{"formula": "MgIn3Sn2", "case": "(010) film, about 14 Å thick (on the ordered crystal's own axes)", "xc": "DFT-PBEsol", "work function [eV]": 4.18}
{"formula": "(110) HfTiPdCu surface", "sg": "P4mm, No. 99", "case": "d_slab = 9.1 Å", "xc": "DFT-PBEsol", "work function [eV]": 4.34}
{"formula": "Ag5Cu3", "sg": "C2/m", "case": "(100) surface, 4.5 Å film", "xc": "DFT-PBEsol", "remark": "doubtful", "work function [eV]": 4.39}
{"formula": "(010) MgRuIn2 surface", "sg": "Cmcm, No. 63", "case": "d_slab = 10.5 Å", "xc": "DFT-PBEsol", "work function [eV]": 3.25}
{"formula": "Co3Pd", "case": "(0001) surface slab, thickness ~8 Å, W replacing the outermost Pd atoms", "xc": "DFT-PBEsol", "work function [eV]": 5.21}
{"formula": "Ta3WMo", "sg": "C2/m", "case": "(100) surface, 13.1 Å film", "xc": "hybrid DFT (HSE06)", "work function [eV]": 3.87}
{"formula": "(110) Ir5Pt surface", "sg": "P4/mmm, No. 123", "case": "d_slab = 5.8 Å", "xc": "hybrid DFT (HSE06)", "work function [eV]": 5.52}
{"formula": "(11-20) ZrTiB4 surface", "sg": "P6/mmm, No. 191", "case": "d_slab = 9.3 Å", "xc": "DFT (LDA)", "work function [eV]": 4.48}
{"formula": "(010) Si3C2Ge surface", "sg": "Cm, No. 8", "case": "d_slab = 4.7 Å", "xc": "DFT (r2SCAN)", "work function [eV]": 4.69}
{"formula": "(10-10) La2Ir surface", "sg": "P-3m1, No. 164", "case": "d_slab = 10.9 Å", "xc": "DFT-PBEsol", "work function [eV]": 2.60}
{"formula": "(11-20) Fe2Si surface", "sg": "P-3m1, No. 164", "case": "d_slab = 7.8 Å", "xc": "DFT (r2SCAN)", "remark": "doubtful", "work function [eV]": 4.71}
{"formula": "(100) PdGaAl surface", "sg": "I4mm, No. 107", "case": "d_slab = 8.3 Å", "xc": "hybrid DFT (HSE06)", "work function [eV]": 4.68}
{"formula": "(100) Au2Zn2In surface", "sg": "P4/mbm, No. 127", "case": "d_slab = 7.8 Å", "xc": "DFT-PBEsol", "work function [eV]": 4.55}
{"formula": "(001) Ti3SiC surface", "sg": "Pnma, No. 62", "case": "d_slab = 17.6 Å", "xc": "N12", "work function [eV]": 3.66}
{"formula": "(100) La6ZnIn5 surface", "sg": "Cmmm, No. 65", "case": "d_slab = 8.2 Å", "xc": "DFT-PBEsol", "work function [eV]": 3.40}
{"formula": "(001) Mg2Ir3Zn6 surface", "sg": "C2/m, No. 12", "case": "d_slab = 9.5 Å", "xc": "r2SCAN+SOC", "work function [eV]": 3.98}